| crystal | case | method | remark | result |
|---|---|---|---|---|
| clean (0001) surface of ruthenium | surface Ru atom (bonded to 9 Ru, and to C of the adsorbate; level with the adsorbate-free surface's top heavy atom) beside intact adsorbed benzaldehyde, adsorbate coverage of 0.99 per nm² | RPBE ΔSCF on r2SCAN+rVV10 geometries | its lab check passed, but had no case like this | Ru 3d5/2 XPS peak position on a Fermi-referenced binding-energy scale calibrated with one measured line 279.71 eV; Ru 3d5/2 binding energy shift relative to the substrate peak -0.29 eV |
| bare RuAl(110) surface | surface Ru atom (bonded to 6 Al and 4 Ru, and to C of the adsorbate; 0.1 Å above the adsorbate-free surface's top heavy atom) beside reacted GaMe3 (split into CH3Ga (on Ru), CH3 (on Ru) and CH3 (on Al and Ru)), adsorbate coverage of 1.00 per nm² | RPBE ΔSCF on r2SCAN+rVV10 geometries | its lab check passed, but had no case like this; its calibration, in a metal, may not carry over; other products may be lower | Ru 3d5/2 XPS peak position on a Fermi-referenced binding-energy scale calibrated with one measured line 278.82 eV |
| H-capped Si(111) with H bonded 1:1 to the top-layer Si atoms | Ru atom (bonded to 4 O) of intact adsorbed RuO4, adsorbate coverage of 0.87 per nm² | HSE06 ΔSCF on r2SCAN+rVV10 geometries | its lab check passed, but had no case like this; its calibration, in a metal, may not carry over; at best metastable, as a reacted form is lower; a bond of the surface opens; less sure, as electrons probably drifted into a level that the hole pulls down; functionals disagree widely; less sure for a transition metal in a compound | Ru 3d5/2 XPS peak position on a binding-energy scale zeroed at the adsorbate-free surface's vacuum level and calibrated with one measured line 289.10 eV |